Simulation summary

[r2SCAN] a-InGaZnO4 (cooling rate 3 K/ps), O atom (bonded to 1 In, 1 Ga and 1 Zn; 3.71 Å from the defect) at interstitial H (charge -1; as a hydroxyl; nearest metals Zn at 2.4 Å, Ga at 2.5 Å, In at 2.6 Å, In at 2.7 Å and Zn at 3.0 Å) (remark: not checked against measurements; a learned potential made the glass; it may ionize in a larger cell; metals trap two of the electrons, and in HSE06 such forms are almost never as stable as charge +1; includes a lasting rearrangement of the glass; without the cell's charged background, about 0.2 eV higher per unit of positive charge; with the core hole its sign may differ): initial-state O 1s binding-energy shift (relative to its element's mean in the defect-free film) = -0.25 eV, initial-state O 1s binding-energy shift (relative to the same atom without the defect) = 0.28 eV